formula	space group	case	functional	remark	formation energy [eV]
monoclinic magnesium cadmium zinc sulfide Mg2CdZn3S6	Cm, No. 8	V_Zn^0 defect (site 1 of 3), relative to the pure elements, supercell of 48 atoms	BEEF-vdW	doubtful: it includes the strain energy of another functional's geometry	4.41